## gas-phase reaction Pt(C5Me5)Me3 → PtMe3 + C5Me5
a collision-limit estimate on CCSD(T)//PBE0-D3(BJ) results
remark: not checked against measurements
upper bound on log10(k∞/s⁻¹) at 200 °C: -16.1
upper bound on log10(k∞/s⁻¹) at 300 °C: -9.7
upper bound on log10(k∞/s⁻¹) at 400 °C: -5.2

## gas-phase reaction HfPh(OMe)3 → Hf(OMe)3 + Ph
a collision-limit estimate on r2SCAN-D4//PBE0-D3(BJ) results
remark: not checked against measurements
upper bound on log10(k∞/s⁻¹) at 200 °C: -17.5
upper bound on log10(k∞/s⁻¹) at 300 °C: -11.0
upper bound on log10(k∞/s⁻¹) at 400 °C: -6.4

## the gas-phase reaction Cu(Me-amd) → Cu + Me-amd, Me-amd: N,N'-dimethylacetamidinato
a collision-limit estimate on PBE0-D3(BJ) results
remark: not checked against measurements
upper bound on log10(k∞/s⁻¹) at 400 °C: -1.7

## gas-phase reaction [ZnMe(OEt)]2 → 2 ZnMe(OEt)
a collision-limit estimate on ωB97M-V//PBE0-D3(BJ) results
remark: not checked against measurements
upper bound on log10(k∞/s⁻¹) at 200 °C: 1.7
upper bound on log10(k∞/s⁻¹) at 300 °C: 4.7
upper bound on log10(k∞/s⁻¹) at 400 °C: 6.8